| Compound | System | Method | Remark | Δr_max of the host atoms (due to all N in the cell) [angstrom] | N-induced host strain energy (supercell total for all N atoms) [eV] |
|---|---|---|---|---|---|
| the transition state for diffusion of N into the Rh(111) surface | the most weakly bound atom of an adsorbed layer of 10.6 N atoms/nm² (6 per cell), with the others left on the surface, between its most stable site up to 2.15 Å deep and that 2.15 to 4.3 Å deep | rev-vdW-DF2 | - | 0.95 | 4.25 |
| TS for N penetration into the Al/Sc-terminated Al₃Sc(111) surface | the most weakly bound atom of an adsorbed layer of 4.6 N atoms/nm² (4 per cell), with the others left on the surface, between its most stable site up to 2.15 Å deep and that 2.15 to 4.3 Å deep | rev-vdW-DF2 | - | 0.75 | 1.47 |
| subsurface N interstitial in W(110) | the most weakly bound atom of an adsorbed layer of 5.3 N atoms/nm² (3 per cell), with the others left on the surface, most stable site 2.15 to 4.3 Å deep | rev-vdW-DF2 | - | 0.51 | 2.41 |
| adatom of nitrogen on the NiSi(111) surface terminated by a mixed nickel–silicon layer | axes b < a < c, the most weakly bound atom of an adsorbed layer of 5.2 N atoms/nm² (4 per cell), with the others left on the surface, most stable site | rev-vdW-DF2 | the layer reconstructs the surface, and other reconstructions may be lower | 1.74 | 2.30 |